| Formula | System | Method | Remark | Result |
|---|---|---|---|---|
| monoclinic HfO2 | pair made of a Zr substitutional on Hf and interstitial N (Zr_Hf–N_i), charge +2, spin 1/2, about C1 symmetry, nucleus: O with 3 Hf at 2.08 to 2.26 Å and 1 Zr at 2.20 Å, 2.42 Å from the atom with the most spin | HSE06 | - | isotropic ¹⁷O hyperfine constant A_iso -12.7 MHz; ¹⁷O dipolar hyperfine coupling T (A∥ = a_iso + 2T) -3.54 MHz; oxygen-17 quadrupole coupling constant (QCC) -1.15 MHz; EFG asymmetry parameter η 0.42; Voronoi spin population of the atom 0.019 electrons; spin-up minus spin-down s occupation in the atom's PAW sphere 0.002 electrons |
| β-Ga2O3 | pair made of a Mg substitutional on Ga and a Ga interstitial (Mg_Ga–Ga_i), charge +1, spin 1/2, on the Ga site with 6 O at a mean 2.00 Å, about C1 symmetry, nucleus: O with 2 Ga at 1.82 Å and 1 Mg at 2.05 Å, 2.92 Å from the atom with the most spin | DD-PBE0 on HSE06 geometries | this charge is never the stable one | isotropic ¹⁷O hyperfine constant A_iso -79.1 MHz; ¹⁷O dipolar hyperfine coupling T (A∥ = a_iso + 2T) -14.5 MHz; oxygen-17 quadrupole coupling constant (QCC) 4.84 MHz; Voronoi spin population of the atom 0.092 electrons |
| α-Al2O3 | pair made of a Hf substitutional on Al and an O-site vacancy (Hf_Al–V_O), charge 0, spin 1/2, about C1 symmetry, nucleus: O with 3 Al at 1.83 to 1.96 Å and 1 Hf at 2.14 Å, 2.14 Å from the atom with the most spin | r2SCAN on HSE06 geometries | in a test radical the isotropic part was over 25% off the all-electron value | isotropic ¹⁷O hyperfine constant A_iso -18.6 MHz; ¹⁷O dipolar hyperfine coupling T (A∥ = a_iso + 2T) -6.22 MHz |
| baddeleyite (ZrO2) | pair made of a C substitutional on O and a Si substitutional on Zr (C_O–Si_Zr), charge +3, spin 1/2, on the O site with 3 Zr at a mean 2.09 Å, about C1 symmetry, nucleus: O with 1 Si at 1.74 Å and 3 Zr at 2.21 to 2.46 Å, 2.63 Å from the atom with the most spin | r2SCAN on HSE06 geometries | in a test radical the isotropic part was over 25% off the all-electron value | isotropic ¹⁷O hyperfine constant A_iso -9.34 MHz; ¹⁷O dipolar hyperfine coupling T (A∥ = a_iso + 2T) -3.06 MHz |